Computed values

CCSD(T)//ωB97X-D3(BJ) run on the gas-phase dissociative ionization e⁻ + CuCl(PF3) → Cu(PF3) + Cl⁺ + 2 e⁻ (remark: not checked against measurements) finished: Eth (thermochemical, 0 K) = 18.03 eV
PBEsol on r2SCAN geometries run on reconstructed bare β-Si3N4(0001), one impact of a neutral 50 eV Ar atom, polar angle 30° from the surface normal, flight line 0.99 Å from N 1.7 Å down from the top and 1.98 Å from Si 1.9 Å down from the top, slab temperature 0 K, taken at the force maximum on the projectile (remark: not checked against measurements; one trajectory, not a mean) finished: potential energy referenced to the undisturbed surface and a distant projectile = 20.41 eV
PBE0-D3(BJ)/SMD//B3LYP-D4 with 12 explicit outer waters run on reaction of [Ru(OH)4(H2O)2] with C6H8O7 in water to give [Ru(C6H5O7)(OH)(H2O)2] and 3 H2O, ligand, in any protonation state: citrate (remark: not checked against measurements, and ωB97M-V/SMD's mean absolute error on binding constants is 2.5 log units) finished: decadic logarithm of Keq at 25 °C = 9.9
PBEsol ΔSCF on r2SCAN+rVV10 geometries run on Si(100)-(2×1):H with H–Si–Si–H dimers, surface Si atom (bonded to H and 2 Si; 0.1 Å above the adsorbate-free surface's top heavy atom) beside intact adsorbed NH2, adsorbate coverage of 0.85 per nm² (remark: its lab check passed, but had no case like this; at best metastable, as a reacted form is lower; a bond of the surface opens) finished: Si 2p3/2 binding energy (referenced to the vacuum level of the adsorbate-free surface, calibrated to one measured line) = 104.03 eV, binding energy offset of the silicon 2p3/2 photoemission peak from the substrate's own peak = 0.04 eV
r2SCAN+rVV10//rev-vdW-DF2 run on surface reaction SiH2Cl2* → SiH2Cl* + Cl* on the (110) face of CsCl-type RuSi with mixed Ru–Si termination and 2.1 preadsorbed C(CH2)3 per nm², 0.97 nm² cell, tmm: trimethylenemethane (remark: the same calculation in rev-vdW-DF2 missed its lab check on clean surfaces' barriers; the barrier may be far too high, as the path may not begin at the reactant's lowest pose) finished: reverse reaction barrier with respect to separately adsorbed products = 1.12 eV, ETS relative to the gas-phase reactant = -0.82 eV, ΔEa,app (covered − clean), with gas-phase reference states = 0.05 eV
CCSD(T)//ωB97X-D3(BJ) run on gas-phase dissociation WO2(OMe)2 → WO2(OMe) + OCH3 (remark: not checked against measurements) finished: bond cleavage energy at 0 K = 4.64 eV
DFT-HSE06 run on HfZrO4 (#7), Al(Hf)–F(O) pair, polar orthorhombic phase, Hf and Zr in alternate (001) planes, charge +1, spin 1/2, on the O site with 2 Hf and 1 Zr at a mean 2.11 Å, about C1 symmetry, nucleus: O with 1 Al at 1.96 Å, 1 Zr at 2.43 Å and 1 Hf at 2.46 Å, with the most spin (remark: a lower, rearranged state exists) finished: smallest-magnitude principal value of the ¹⁷O hyperfine tensor = 76.4 MHz, ¹⁷O principal hyperfine coupling constant (middle by magnitude) = 76.6 MHz, ¹⁷O principal hyperfine coupling constant (largest in magnitude) = -315 MHz, A_iso^core(¹⁷O) = 112 MHz
harmonic transition-state theory on r2SCAN+rVV10//rev-vdW-DF2 run on the reaction CH3C(CH2)(CH3)NH2* → CH3C(CH)(CH3)NH2* + H* on W(110) (remark: the same calculation in rev-vdW-DF2 missed its lab check on barriers) finished: base-10 logarithm of the forward reaction rate constant in s⁻¹ at 200 °C = 9.6, base-10 logarithm of the forward reaction rate constant in s⁻¹ at 300 °C = 10.2, base-10 logarithm of the forward reaction rate constant in s⁻¹ at 400 °C = 10.7, log10 of the backward rate constant in site⁻¹ s⁻¹ at 300 °C and unit coverages = 1.3
RPBE//r2SCAN+rVV10 run on adsorbate-free CuO(111), reaction CuCl2(NH3)* + NH3(g) → CuCl2(NH3)2* at a top Cu atom (originally bonded to 3 O), periodic surface cell, 1.39 nm² in area (remark: not checked against measurements; a state may be metastable; an electron also moves, which the equation doesn't show; another spin state is close in energy; its electronic state is in doubt; r2SCAN+rVV10 distorts this crystal's cell) finished: ligand-uptake reaction energy = -0.37 eV
PBEsol ΔSCF on r2SCAN+rVV10 geometries run on am-HfO2 with a surface OH concentration of 6.7 per nm², surface O atom (bonded to 2 H and Hf; donating an H bond to Cl, donating an H bond to O; 1.2 Å below the adsorbate-free surface's top heavy atom) beside intact adsorbed GaCl3, adsorbate coverage of 0.84 per nm² (remark: its lab check passed, but had no case like this; one small patch, and a learned potential made the glass; a bond of the surface opens) finished: O 1s binding energy (referenced to the vacuum level of the adsorbate-free surface, calibrated to one measured line) = 537.59 eV, binding energy offset of the oxygen 1s photoemission peak from the substrate's own peak = 3.08 eV
TASK on r2SCAN geometries run on Be-doped BP (F-43m, 6.25% of B sites substituted, 2.7×10²¹ cm⁻³), periodically doped with neutral impurities, r2SCAN cell parameters from before doping, excluding SOC (remark: not checked against measurements) finished: E_VBM − EF of the pure host at equal hole concentration with a homogeneous compensating background charge = 0.622 eV
HISS run on BN (#216), B(N), total magnetic moment 0 μB for q = +4 and 1 μB for q = +3 (remark: one charge is never the lowest (negative U); an unsure charge correction; such values missed their lab check) finished: photoluminescence linewidth at 0 K for recombination of a conduction-band electron with the defect in charge state +4 = 0.67 eV
HSE06 ΔSCF on r2SCAN geometries run on β-Ga2O3, Li(Ga)–S(O) pair, charge +2, on the Ga site with 6 O at 1.94 to 2.07 Å and the O site with 4 Ga at 1.87 to 2.07 Å, atom: O with 1 S at 1.60 Å and 1 Ga at 1.92 Å, 1.6 Å from the defect (remark: such values missed their lab check) finished: oxygen 1s core-electron binding energy minus its value at the same site in the defect-free lattice = 2.60 eV, O 1s XPS chemical shift vs. the mean of all oxygen sites in the defect-free crystal = 2.37 eV
optB88-vdW//rev-vdW-DF2 run on the reaction N2O* → NO* + N* on Rh(111) precovered with 9.9 O per nm², 1.01 nm² cell (remark: the same calculation in rev-vdW-DF2 missed its lab check on clean surfaces' barriers; the barrier may be far too high, as the path may not begin at the reactant's lowest pose; the layer rearranges into a higher form than its reference, and a lower one may exist; the search may have missed a lower arrangement of the layer; the saddle is mainly another motion than the bond's breaking) finished: activation energy (Ea) relative to the adsorbed reactant state = 1.53 eV, ETS relative to the gas-phase reactant = 1.23 eV
LAK on r2SCAN geometries run on a-InZnO (In:Zn = 1:2), O atom (bonded to 2 In and 2 Zn at 1.96 to 2.18 Å), quenched, defect-free, sample ID 6 (remark: such values missed their lab check; a learned potential made the glass) finished: ¹⁷O C_Q = -1.25 MHz
ωB97M-V/SMD//B3LYP-D4 run on second transition state in the aqueous cleavage of the Si-H bond of Si(OSiH3)(SiH3)2-H (a cluster model of silicon's native oxide) by HF2⁻ with NH4⁺, 3 further explicit waters, etchant at 1 mol/L, its parts already together, associative path; at this point: Si-H breaks and H transfer finished: Si-H Wiberg bond order (bond to the leaving group) = 0.30, intrinsic atomic orbital partial charge on the central silicon atom = 0.97 e, leaving H atom charge (IAO) = -0.30 e
PBEsol on HSE06 geometries run on C (#227), Mg(C)–S(C) pair, charge -1, spin 1/2, about Cs symmetry, nucleus: S with 3 C at 1.71 to 1.84 Å and 1 Mg at 2.12 Å, part of the defect and with the most spin (remark: this charge is never the stable one; probably depends on the cell's size; the isotropic part lacks core polarization) finished: isotropic ³³S hyperfine constant = 14.5 MHz, b(³³S) [A∥ = a + 2b] = 16.8 MHz
transition-state theory on rev-vdW-DF2//r2SCAN+rVV10 run on hydroxylated rutile SnO2(110) with 4.7 terminal and 4.7 bridging OH groups per nm², reaction O-H* + ZnEt2 → O-ZnEt* + C2H6 (first ligand exchange), slab model with a 1.29 nm² lateral cell (remark: r2SCAN+rVV10 missed its lab check on barriers; charge probably enters the slab's conduction band, so it's sensitive to the k-mesh and method; sensitive to the slab's thickness; the path was followed in a higher electronic state; the surface has already gained unpaired spins) finished: common logarithm of the rate constant in s⁻¹ for the adsorbed reactant to cross the barrier at 100 °C = 1.2, common logarithm of the rate constant in s⁻¹ for the adsorbed reactant to cross the barrier at 200 °C = 3.6, common logarithm of the rate constant in s⁻¹ for the adsorbed reactant to cross the barrier at 300 °C = 5.2, common logarithm of the rate constant in s⁻¹ for the adsorbed reactant to cross the barrier at 400 °C = 6.2
rev-vdW-DF2//r2SCAN+rVV10 run on unpassivated Pt(111) surface, reaction MoF6 → MoF5* + F* (dissociative adsorption), slab model with a 1.07 nm² lateral cell (remark: r2SCAN+rVV10 missed its lab check on barriers; a structure isn't fully relaxed; its electronic state is in doubt; no saddle was found) finished: Ea (relative to the adsorbed state) = 0.99 eV, ΔE‡_overall, largest rise from any state to a subsequent one = 0.99 eV
DFT-r2SCAN run on TiTaN2 (I41/amd), Rh migration by the vacancy mechanism, an ordered alloy, on N's site, paired with a vacancy of N finished: q_Bader(Rh) at the transition state = -1.25 e, μ(Rh) at the transition state = 0 μ_B, V_rel (saddle point) = 17.0 Å^3, shortest Rh-N interatomic distance at the saddle point = 2.11 Å, shortest Rh-Ti interatomic distance at the saddle point = 2.29 Å, shortest Rh-Ta interatomic distance at the saddle point = 2.39 Å
DFT-PBEsol run on NbAl3 (#139), D0₂₂, strain along the (110) normal only, in-plane cell frozen (remark: not checked against measurements) finished: σ_ideal (uniaxial strain, first true-stress peak) = 27.2 GPa, nominal tensile strain at the stress maximum = 21 %
DFT-HSE06 run on near-interfacial V_O defect with one N atom added, a-Al2O3 on a-InGa3Zn2O8, depth in a-Al2O3 = 0.4 Å, relative to interface 2 (remark: one site in one model; includes a wider rearrangement of the stack; a lower structure may be missing; the defect moves or rebonds away from this site; an unsure charge correction; not checked against measurements) finished: energy change on passivation, atoms exchanged with N2 molecules, Fermi level at midgap of amorphous InGa3Zn2O8 (negative if exothermic) = 0.40 eV, energy of reaction for passivation from NH3 with 3/2 H2 given off, Fermi energy at midgap of amorphous InGa3Zn2O8 (negative = exothermic) = 1.52 eV
DFT-r2SCAN run on diffusion of the Al self-interstitial along the coincidence interface of Al3Sc(111) with Ru(0001), matched at 3:13 surface cells, rotated by 16.1°, Ru strained by 2.7% and 2.7% (remark: this method missed its lab check; an idealized interface; may depend on the cell's width; metastable, as the host can rebuild around the defect) finished: defect segregation energy, E_seg, from the Al3Sc bulk to the boundary (negative for attraction) = -1.65 eV
rev-vdW-DF2 run on 4H-SiC (0001) bearing a single OH on each uppermost Si atom, ordered monolayer of the silanetriol C6H7F9O3Si (O-H* + R-Si(OH)3 → O-Si(OH)2R* + H2O, R = 1H,1H,2H,2H-perfluorohexyl), coverage 3.05 molecules nm⁻², 1 per surface cell (remark: not checked against measurements; on the hexagonally stacked one of this polytype's two terraces; the silanes aren't cross-linked) finished: monolayer formation energy per molecule from the uncoated substrate and the vapor (negative values favorable) = -1.03 eV, reaction energy per unit area relative to the uncoated surface and gas-phase molecules (negative = favorable) = -3.1 eV/nm²
LAK with a full core hole on r2SCAN geometries run on a-InZnO (In:Zn = 1:1), O atom (neighbours In at 2.12 Å (which has 5 O), In at 2.14 Å (6 O), In at 2.16 Å (5 O)), melt-quench model no. 7, without defects, 1 eV smearing, energy calibration from the experimental ZnO peak position (remark: such values missed their lab check; a learned potential made the glass) finished: photon energy at which the O K-edge absorption cross section first reaches 0.25 Mb = 530.99 eV, O K-edge XAS intensity-weighted average energy (IWAE, 528–548 eV) = 538.02 eV, X-ray absorption peak energy Ep (O K edge, 1st of 3 peaks) = 532.8 eV, photon energy of O K-edge absorption peak 2 of 3 = 536.6 eV, O K-edge absorption peak energy (3rd of 3 peaks) = 539.7 eV
r2SCAN+rVV10 run on amorphous As2Se3, reaction Se-Se + HF → Se-F + H-Se of one molecule with one Se-Se bond, at one 2.35 Å bond picked for a low transition state, for a low product and as typical, with the attacked Se bonded to 1 Se and 1 As, and the leaving Se to 1 Se and 1 As at an angle of 101° to the bond (remark: a learned potential made the glass) finished: zero-point energy correction to the pre-reaction complex energy (relative to the free gas and the empty glass) = 0.04 eV
PBEsol on HSE06 geometries run on quartz (SiO2) (#154), Ga(Si)–Sn(Si) pair, charge 0, spin 1/2, about C1 symmetry, nucleus: Ga with 4 O at 1.75 to 1.98 Å, part of the defect, 1.98 Å from the atom with the most spin (remark: the isotropic part lacks core polarization) finished: isotropic hf interaction constant a of ⁶⁹Ga = -64.3 MHz, ⁶⁹Ga anisotropic hyperfine parameter b (A∥ = a + 2b) = -1.82 MHz
DFT-r2SCAN run on Pd diffusion along the (10-12)[1-210] symmetric tilt grain boundary in hcp Ru (remark: this method missed its lab check) finished: Ea along [1-210], with any defect formation energy included = 3.83 eV, Ea along [10-1-1], with any defect formation energy included = 4.15 eV, change in diffusion activation energy from bulk to boundary (direction of lowest activation energy) = -1.15 eV, effective boundary activation energy with segregation, Qgb + E_seg, minus the bulk activation energy (lowest-Q direction) = -1.48 eV
ωB97X-D3(BJ) run on the gas-phase protolysis WCl6 + CH3C(O)OH → W(CH3C(O)O)Cl5 + HCl finished: d(W–O) of the new bond in the first product = 1.84 Å, Mayer bond index for the W-O bond formed in the first product = 1.21, q_Hirshfeld(W) in product 1 = 0.63 e, newly formed H–Cl bond distance in product 2 = 1.28 Å, MBO of the newly formed H–Cl bond in product 2 = 0.99
r2SCAN+rVV10 run on GaN(10-10) slab with 3.0 HBr per nm² adsorbed on its originally bare surface, periodic surface cell, 0.99 nm² in area (remark: from a provisional projection) finished: ⟨ICOHP⟩ of Br–Ga bonds, added Br bound to 1 Ga = -6.40 eV, ICOBI bond index of the Br–Ga bonds, averaged over added Br with Ga coordination number 1 = 0.89
DFT-PBEsol run on Pb substituting for Al at the Σ7 (321)[-111] symmetric tilt grain boundary in fcc Al, 52-site bicrystal (narrowest width 4.9 Å, GBs 14 Å apart) with one Pb per 0.30 nm² of GB, stretched normal to the GB plane at 0 K with the lateral cell vectors frozen (remark: not checked against measurements; a rearranged structure's, as its atoms slid first; usually a few % past an instability) finished: ideal tensile strength (ITS, max. normal stress) = 7.6 GPa
RPBE run on WC (#187), structure type WC, shear plane (10-10), shear direction [0001], other σij = 0 (remark: the same calculation in r2SCAN missed its lab check) finished: ideal shear strength (first maximum of the true stress) = 31.1 GPa